Relaxed structures from a DFT study of the Ga vacancy at the Sb core of the 90° Shockley partial in GaSb (F-43m)

They can include metastable forms and reference structures, such as a clean host or a free molecule. Learned potentials proposed many of the starting structures, and made any amorphous part.

The defect in the dipole's cell (Ga287Sb288, charge -3), relaxed in r2SCAN:
575
Lattice="21.2393 -21.3152 0.0118 23.7565 21.3152 -0.032 0 0 17.3492" pbc="T T T"
Sb 22.093 -18.217 0.032
Ga 24.568 -17.321 0.02
Sb 16.959 -14.667 0.029
Sb 24.473 -14.662 0.013
Ga 19.462 -13.77 0.024
Ga 26.938 -13.727 0.004
Sb 11.88 -11.094 0.02
Sb 19.436 -11.1 0.015
Sb 26.911 -11.085 0
Ga 21.943 -10.215 0.009
Sb 21.982 -7.551 0.008
Ga 24.49 -6.659 0.002
Ga 31.912 -6.709 0.014
Ga 9.304 -6.616 0.018
Ga 16.983 -6.646 0.002
Sb 31.962 -4.067 0.008
Sb 39.183 -4.056 0.021
Sb 9.212 -3.952 0.02
Sb 17.107 -3.983 -0.005
Sb 24.614 -3.997 0
Ga 4.146 -3.103 0.02
Ga 19.658 -3.106 0
Ga 27.127 -3.099 -0.009
Sb 20.014 -0.458 0
Sb 41.34 -0.46 0.023
Ga 38.804 0.362 0.032
Sb 38.325 3.035 0.047
Sb 22.857 3.105 -0.005
Sb 15.515 3.239 -0.002
Ga 25.386 4.007 -0.006
Ga 40.821 3.972 0.029
Ga 17.994 4.061 0
Sb 33.107 6.594 0.021
Sb 18.065 6.694 0.003
Sb 25.504 6.665 -0.004
Ga 28.031 7.542 0.001
Ga 35.638 7.522 0.008
Ga 20.55 7.573 -0.005
Sb 20.573 10.218 0
Sb 28.067 10.207 -0.002
Ga 15.609 11.063 0.022
Ga 23.063 11.11 -0.011
Ga 30.586 11.094 0.012
Sb 23.023 13.76 -0.011
Sb 30.557 13.766 -0.003
Ga 18.048 14.622 -0.001
Ga 25.513 14.657 -0.011
Sb 25.411 17.312 -0.014
Ga 20.39 18.198 0.004
Sb 3.764 -0.449 0.106
Ga 1.211 0.437 0.055
Ga 8.598 0.43 0.079
Ga 33.098 3.892 0.08
Sb 15.585 13.695 0.065
Ga 34.46 -3.285 0.176
Ga 14.947 0.68 0.342
Sb 34.991 -0.722 0.613
Ga 12.658 0.666 1.34
Sb 13.229 -3.857 2.003
Sb 11.875 3.157 2.023
Sb 30.625 -11.096 2.143
Ga 13.175 -6.547 2.096
Ga 15.859 -3.043 2.142
Sb 31.11 -0.498 2.12
Sb 37.421 -0.497 2.127
Ga 26.29 0.457 2.094
Ga 7.018 4.051 2.124
Ga 14.284 4.154 2.132
Ga 9.409 7.593 2.096
Ga 24.114 18.192 2.149
Sb 18.337 -18.238 2.235
Ga 20.817 -17.327 2.202
Sb 20.729 -14.664 2.189
Sb 28.182 -14.624 2.154
Ga 15.648 -13.805 2.199
Ga 23.219 -13.772 2.179
Sb 15.65 -11.111 2.176
Sb 23.191 -11.111 2.174
Ga 33.125 -10.274 2.157
Ga 10.626 -10.158 2.194
Ga 18.17 -10.212 2.186
Ga 25.679 -10.209 2.172
Sb 33.121 -7.651 2.163
Sb 25.713 -7.556 2.169
Sb 10.634 -7.459 2.181
Sb 18.212 -7.536 2.188
Ga 20.739 -6.659 2.179
Ga 28.208 -6.674 2.159
Sb 5.455 -3.968 2.199
Sb 20.869 -3.994 2.183
Sb 28.31 -4.019 2.16
Ga 30.807 -3.152 2.181
Ga 23.397 -3.094 2.167
Ga 38.002 -3.094 2.196
Ga 7.961 -3.019 2.234
Sb 16.414 -0.427 2.243
Sb 23.734 -0.444 2.151
Ga 18.906 0.449 2.201
Sb 4.584 3.096 2.174
Sb 19.148 3.106 2.171
Sb 26.644 3.104 2.15
Ga 21.646 4.004 2.167
Ga 29.222 3.958 2.159
Sb 29.305 6.636 2.16
Sb 36.882 6.565 2.163
Sb 21.763 6.66 2.165
Sb 14.35 6.763 2.167
Ga 31.856 7.495 2.206
Ga 16.845 7.572 2.173
Ga 24.265 7.562 2.165
Sb 16.854 10.202 2.186
Sb 24.305 10.22 2.164
Sb 31.873 10.195 2.178
Ga 19.329 11.106 2.167
Ga 26.812 11.115 2.164
Sb 19.286 13.746 2.172
Sb 26.787 13.777 2.162
Ga 21.763 14.641 2.157
Ga 29.295 14.682 2.168
Sb 21.653 17.279 2.159
Sb 23.75 20.842 2.167
Ga 35.595 -6.785 2.274
Ga 42.452 0.401 2.274
Ga 5.078 0.452 2.255
Sb 34.325 2.993 2.282
Ga 37.008 3.849 2.285
Sb 35.597 -4.163 2.362
Sb 7.674 -0.356 2.417
Ga 33.584 0.413 2.541
Sb 12.668 -0.376 3.873
Ga 12.078 -2.972 4.227
Ga 29.891 0.442 4.246
Ga 10.666 4.111 4.223
Sb 10.652 6.74 4.249
Sb 24.469 -14.664 4.346
Ga 19.44 -13.788 4.35
Ga 26.945 -13.771 4.337
Sb 19.436 -11.117 4.345
Sb 26.903 -11.123 4.335
Ga 14.393 -10.16 4.332
Ga 21.941 -10.225 4.341
Ga 29.385 -10.247 4.318
Sb 21.987 -7.562 4.339
Sb 29.387 -7.616 4.327
Sb 14.41 -7.463 4.305
Ga 31.887 -6.832 4.329
Ga 24.489 -6.659 4.335
Sb 31.904 -4.218 4.325
Sb 24.614 -4.002 4.331
Ga 19.623 -3.084 4.348
Ga 27.121 -3.108 4.324
Sb 27.397 -0.455 4.303
Sb 41.055 -0.498 4.311
Ga 1.234 0.434 4.335
Sb 15.434 3.105 4.276
Sb 22.871 3.107 4.332
Sb 8.2 3.228 4.326
Ga 40.668 3.922 4.331
Ga 17.921 3.99 4.333
Ga 25.401 4.004 4.322
Sb 18.034 6.643 4.338
Sb 25.52 6.669 4.326
Ga 20.524 7.541 4.332
Ga 35.639 7.515 4.336
Ga 13.124 7.61 4.334
Ga 28.048 7.557 4.325
Sb 13.12 10.231 4.337
Sb 20.558 10.192 4.33
Sb 28.092 10.232 4.327
Ga 23.047 11.097 4.333
Ga 30.617 11.141 4.336
Sb 23.009 13.748 4.331
Sb 30.621 13.832 4.329
Ga 25.498 14.642 4.328
Ga 18.052 14.665 4.336
Sb 25.383 17.294 4.323
Ga 20.462 18.263 4.325
Sb 22.108 -18.222 4.357
Ga 24.578 -17.317 4.355
Sb 16.942 -14.704 4.353
Sb 11.878 -11.099 4.355
Ga 16.957 -6.607 4.354
Ga 9.388 -6.496 4.36
Sb 39.242 -4.018 4.36
Sb 17.048 -3.933 4.364
Sb 9.412 -3.785 4.362
Ga 4.108 -3.119 4.355
Sb 3.754 -0.46 4.355
Sb 19.991 -0.437 4.422
Ga 15.153 0.432 4.391
Ga 22.543 0.455 4.358
Sb 38.248 2.802 4.373
Sb 30.452 3.059 4.353
Sb 33.105 6.575 4.399
Ga 15.62 11.055 4.363
Sb 15.614 13.676 4.4
Ga 34.318 -3.262 4.519
Ga 33.096 3.864 4.464
Ga 8.786 0.661 4.692
Sb 33.873 -0.662 5.032
Ga 11.069 0.655 5.694
Sb 37.891 -0.318 6.074
Sb 31.208 -0.66 6.249
Ga 42.481 0.383 6.351
Sb 11.816 3.144 6.371
Ga 37.082 4.016 6.426
Ga 9.423 7.582 6.438
Sb 18.327 -18.254 6.492
Ga 20.807 -17.337 6.516
Sb 20.722 -14.671 6.516
Sb 28.183 -14.612 6.521
Ga 23.214 -13.78 6.516
Ga 15.695 -13.748 6.505
Sb 15.674 -11.073 6.498
Sb 23.183 -11.119 6.512
Sb 30.636 -11.095 6.483
Ga 10.626 -10.164 6.525
Ga 18.192 -10.199 6.509
Ga 25.672 -10.222 6.501
Ga 33.123 -10.229 6.516
Sb 25.701 -7.57 6.504
Sb 33.13 -7.602 6.522
Sb 10.633 -7.466 6.526
Sb 18.231 -7.534 6.504
Ga 20.754 -6.658 6.506
Ga 28.195 -6.703 6.497
Ga 13.169 -6.551 6.495
Sb 28.272 -4.06 6.498
Sb 5.428 -4.004 6.513
Sb 20.882 -3.999 6.501
Sb 13.217 -3.858 6.484
Ga 30.766 -3.255 6.471
Ga 23.409 -3.099 6.501
Ga 7.92 -3.048 6.51
Ga 38.004 -2.972 6.493
Sb 23.757 -0.451 6.514
Ga 26.267 0.475 6.491
Sb 4.585 3.111 6.513
Sb 19.125 3.095 6.506
Sb 26.625 3.119 6.501
Ga 14.3 4.011 6.461
Ga 21.637 3.992 6.497
Ga 29.183 3.997 6.489
Ga 7.03 4.066 6.522
Sb 14.328 6.66 6.481
Sb 21.757 6.652 6.5
Sb 29.29 6.664 6.503
Sb 36.939 6.677 6.512
Ga 16.815 7.536 6.507
Ga 24.264 7.547 6.495
Ga 31.835 7.533 6.532
Sb 16.843 10.175 6.527
Sb 24.302 10.205 6.498
Sb 31.864 10.22 6.514
Ga 19.324 11.08 6.498
Ga 26.809 11.095 6.497
Sb 19.292 13.721 6.485
Sb 26.775 13.756 6.494
Ga 21.764 14.642 6.504
Ga 29.28 14.652 6.493
Sb 21.66 17.284 6.494
Ga 24.123 18.199 6.498
Sb 23.807 20.857 6.485
Ga 35.616 -6.743 6.565
Sb 35.638 -4.114 6.618
Ga 15.811 -3.002 6.556
Sb 7.332 -0.432 6.615
Ga 4.848 0.447 6.564
Ga 18.677 0.454 6.582
Sb 34.559 3.047 6.622
Sb 16.072 -0.342 6.739
Ga 35.459 0.489 6.858
Sb 11.069 -0.408 8.205
Ga 38.861 0.38 8.41
Ga 30.16 0.444 8.523
Sb 14.445 -7.514 8.642
Sb 39.2 -4.08 8.618
Ga 11.71 -3.001 8.555
Sb 27.565 -0.455 8.589
Sb 41.386 -0.459 8.612
Sb 38.32 3.041 8.635
Sb 30.488 3.088 8.629
Ga 40.82 3.972 8.645
Ga 10.679 4.091 8.558
Sb 10.644 6.719 8.606
Ga 13.129 7.566 8.645
Ga 18.06 14.605 8.65
Sb 22.101 -18.216 8.686
Ga 24.574 -17.318 8.688
Sb 16.961 -14.666 8.678
Sb 24.478 -14.658 8.683
Ga 19.463 -13.768 8.686
Ga 26.943 -13.721 8.677
Sb 11.878 -11.087 8.703
Sb 19.437 -11.099 8.684
Sb 26.918 -11.078 8.673
Ga 14.405 -10.195 8.67
Ga 21.945 -10.213 8.68
Ga 29.41 -10.203 8.65
Sb 29.436 -7.558 8.665
Sb 21.984 -7.55 8.681
Ga 24.492 -6.657 8.675
Ga 31.93 -6.688 8.682
Ga 9.303 -6.616 8.695
Ga 16.983 -6.645 8.676
Sb 9.211 -3.952 8.697
Sb 17.106 -3.983 8.67
Sb 24.617 -3.995 8.674
Sb 31.996 -4.041 8.677
Ga 4.147 -3.106 8.7
Ga 19.657 -3.106 8.675
Ga 27.131 -3.095 8.662
Sb 20.013 -0.458 8.675
Ga 1.23 0.44 8.716
Ga 22.528 0.458 8.658
Sb 8.262 3.11 8.66
Sb 22.856 3.106 8.671
Sb 15.515 3.239 8.673
Ga 33.106 3.892 8.711
Ga 25.385 4.008 8.668
Ga 17.994 4.061 8.674
Sb 33.105 6.595 8.694
Sb 18.065 6.693 8.676
Sb 25.504 6.666 8.671
Ga 28.031 7.543 8.674
Ga 35.631 7.533 8.671
Ga 20.55 7.574 8.669
Sb 13.126 10.192 8.652
Sb 20.572 10.219 8.672
Sb 28.066 10.208 8.674
Ga 15.609 11.067 8.691
Ga 23.064 11.108 8.671
Ga 30.586 11.094 8.686
Sb 15.589 13.7 8.726
Sb 23.024 13.757 8.67
Sb 30.556 13.766 8.672
Ga 25.515 14.654 8.667
Sb 25.413 17.309 8.663
Ga 20.4 18.196 8.655
Ga 34.502 -3.232 8.826
Sb 3.775 -0.45 8.787
Ga 8.595 0.43 8.756
Ga 14.947 0.679 9.017
Sb 35.03 -0.652 9.304
Ga 12.657 0.666 10.014
Sb 37.646 -0.648 10.541
Sb 13.229 -3.857 10.679
Sb 11.874 3.158 10.697
Sb 28.183 -14.622 10.828
Ga 15.656 -13.813 10.85
Ga 23.23 -13.764 10.849
Sb 15.65 -11.117 10.847
Sb 23.196 -11.106 10.845
Sb 30.626 -11.095 10.816
Ga 33.127 -10.277 10.829
Ga 25.685 -10.205 10.844
Sb 33.121 -7.653 10.833
Sb 25.718 -7.552 10.842
Ga 28.213 -6.67 10.83
Ga 13.175 -6.547 10.772
Sb 28.317 -4.015 10.829
Ga 38.024 -3.259 10.822
Ga 30.816 -3.151 10.845
Ga 23.397 -3.094 10.839
Ga 15.858 -3.043 10.818
Sb 31.124 -0.495 10.78
Sb 23.735 -0.444 10.824
Ga 26.292 0.457 10.762
Ga 42.495 0.455 10.81
Sb 4.583 3.098 10.848
Sb 19.148 3.106 10.846
Sb 26.644 3.104 10.824
Ga 36.958 3.841 10.814
Ga 21.645 4.006 10.843
Ga 29.222 3.958 10.828
Ga 7.018 4.052 10.798
Ga 14.284 4.154 10.806
Sb 29.303 6.636 10.835
Sb 36.883 6.56 10.829
Sb 21.762 6.662 10.84
Sb 14.35 6.763 10.84
Ga 9.41 7.594 10.769
Ga 16.845 7.572 10.845
Ga 24.265 7.56 10.841
Sb 24.306 10.218 10.843
Ga 19.331 11.102 10.843
Ga 26.813 11.113 10.841
Sb 19.288 13.745 10.839
Sb 26.788 13.776 10.84
Ga 21.764 14.643 10.837
Ga 29.296 14.681 10.846
Sb 21.648 17.292 10.824
Ga 24.116 18.192 10.827
Sb 23.769 20.85 10.84
Sb 18.369 -18.205 10.852
Ga 20.857 -17.31 10.859
Sb 20.739 -14.652 10.853
Ga 10.626 -10.157 10.873
Ga 18.171 -10.215 10.855
Sb 10.634 -7.458 10.86
Sb 18.211 -7.538 10.862
Ga 35.597 -6.795 10.936
Ga 20.739 -6.66 10.852
Sb 5.457 -3.969 10.877
Sb 20.868 -3.995 10.857
Ga 7.962 -3.018 10.911
Sb 16.413 -0.427 10.918
Ga 18.905 0.45 10.876
Ga 5.078 0.455 10.935
Ga 31.852 7.498 10.874
Sb 16.854 10.202 10.855
Sb 31.872 10.197 10.853
Sb 35.574 -4.169 11.024
Sb 34.299 3.002 10.95
Sb 7.673 -0.355 11.096
Ga 33.592 0.419 11.238
Sb 12.669 -0.375 12.547
Ga 12.08 -2.971 12.902
Sb 41.227 -0.463 12.935
Ga 29.895 0.439 12.909
Ga 38.641 0.434 12.862
Ga 10.665 4.111 12.897
Sb 10.651 6.739 12.923
Sb 22.111 -18.211 13.032
Ga 24.586 -17.313 13.031
Sb 16.961 -14.666 13.023
Sb 24.47 -14.661 13.02
Ga 19.47 -13.775 13.022
Ga 26.947 -13.771 13.012
Sb 11.882 -11.111 13.032
Sb 19.441 -11.109 13.019
Sb 26.902 -11.124 13.009
Ga 29.384 -10.251 12.991
Ga 14.395 -10.168 13.007
Ga 21.948 -10.222 13.015
Sb 21.988 -7.56 13.013
Sb 29.384 -7.619 13
Sb 14.411 -7.469 12.98
Ga 31.885 -6.843 13.002
Ga 24.491 -6.659 13.008
Ga 16.957 -6.61 13.029
Ga 9.389 -6.492 13.036
Sb 31.89 -4.229 12.996
Sb 39.209 -4.058 13.037
Sb 24.615 -4.002 13.002
Sb 17.048 -3.935 13.038
Sb 9.414 -3.782 13.037
Ga 4.109 -3.117 13.032
Ga 19.623 -3.085 13.022
Ga 27.122 -3.108 12.994
Sb 3.745 -0.458 13.036
Sb 27.399 -0.454 12.972
Ga 1.224 0.448 13.02
Ga 22.543 0.454 13.03
Sb 15.434 3.106 12.951
Sb 22.871 3.105 13.006
Sb 30.449 3.058 13.027
Sb 38.31 3.085 12.995
Sb 8.199 3.229 13.002
Ga 17.921 3.991 13.008
Ga 25.401 4.001 12.996
Ga 40.834 3.982 12.99
Sb 18.034 6.645 13.013
Sb 25.52 6.666 13.001
Ga 20.523 7.543 13.008
Ga 35.64 7.497 13.013
Ga 13.124 7.607 13.007
Ga 28.047 7.555 13
Sb 13.118 10.228 13.011
Sb 20.557 10.195 13.009
Sb 28.093 10.23 13.002
Ga 15.621 11.043 13.034
Ga 23.046 11.098 13.01
Ga 30.617 11.141 13.012
Sb 23.007 13.752 13.009
Sb 30.623 13.831 13.005
Ga 18.056 14.614 13.02
Ga 25.498 14.643 13.004
Sb 25.381 17.298 13.001
Ga 20.408 18.201 12.994
Sb 19.992 -0.438 13.096
Ga 15.153 0.434 13.066
Ga 33.081 3.885 13.132
Sb 33.098 6.586 13.075
Sb 15.605 13.666 13.07
Ga 34.307 -3.29 13.195
Ga 8.788 0.662 13.368
Sb 33.814 -0.695 13.695
Ga 11.07 0.656 14.369
Sb 31.17 -0.672 14.934
Sb 11.816 3.146 15.046
Ga 30.751 -3.271 15.148
Sb 37.691 -0.486 15.128
Ga 14.301 4.012 15.136
Ga 9.42 7.575 15.113
Sb 18.339 -18.216 15.21
Ga 20.835 -17.327 15.203
Sb 20.725 -14.664 15.2
Sb 28.18 -14.615 15.197
Ga 15.702 -13.763 15.199
Ga 23.219 -13.778 15.193
Sb 15.672 -11.084 15.174
Sb 23.182 -11.118 15.189
Sb 30.628 -11.104 15.158
Ga 10.628 -10.166 15.199
Ga 18.191 -10.206 15.187
Ga 25.671 -10.224 15.176
Ga 33.115 -10.245 15.192
Sb 25.696 -7.573 15.179
Sb 33.111 -7.622 15.2
Sb 10.634 -7.468 15.198
Sb 18.229 -7.539 15.179
Ga 35.602 -6.795 15.246
Ga 20.753 -6.661 15.181
Ga 28.19 -6.71 15.172
Ga 13.171 -6.552 15.169
Sb 28.259 -4.067 15.172
Sb 5.431 -4.003 15.187
Sb 20.882 -4.001 15.175
Sb 13.218 -3.859 15.158
Ga 23.41 -3.101 15.174
Ga 37.969 -3.148 15.197
Ga 7.922 -3.045 15.184
Ga 15.812 -3.003 15.23
Sb 23.757 -0.453 15.186
Ga 4.848 0.448 15.24
Ga 42.442 0.437 15.151
Ga 26.269 0.473 15.163
Sb 4.581 3.111 15.192
Sb 19.124 3.095 15.18
Sb 26.625 3.117 15.175
Ga 21.637 3.99 15.171
Ga 29.182 3.996 15.168
Ga 37.058 3.968 15.229
Ga 7.027 4.064 15.198
Sb 36.947 6.644 15.185
Sb 14.328 6.661 15.156
Sb 21.757 6.651 15.174
Sb 29.289 6.662 15.178
Ga 16.815 7.536 15.182
Ga 24.264 7.544 15.169
Ga 31.831 7.535 15.215
Sb 16.842 10.175 15.204
Sb 24.303 10.203 15.171
Sb 31.865 10.221 15.189
Ga 19.323 11.08 15.18
Ga 26.81 11.094 15.171
Sb 19.288 13.726 15.185
Sb 26.777 13.755 15.169
Ga 21.757 14.653 15.175
Ga 29.281 14.652 15.167
Sb 21.645 17.308 15.178
Ga 24.117 18.206 15.172
Sb 23.773 20.865 15.16
Sb 35.574 -4.172 15.309
Sb 7.332 -0.431 15.289
Ga 18.677 0.454 15.256
Sb 34.526 3.052 15.303
Sb 16.073 -0.342 15.414
Ga 35.242 0.471 15.578
Sb 11.071 -0.408 16.878
Ga 11.71 -3.001 17.228
Ga 30.145 0.442 17.217
Ga 10.679 4.091 17.233
Ga 14.406 -10.197 17.348
Ga 29.402 -10.214 17.327
Sb 29.422 -7.572 17.341
Sb 14.445 -7.516 17.315
Sb 27.555 -0.459 17.267
Ga 22.53 0.457 17.332
Sb 8.262 3.109 17.335
Sb 30.484 3.086 17.308
Sb 10.644 6.718 17.281
Ga 13.128 7.565 17.321
Sb 13.125 10.191 17.33
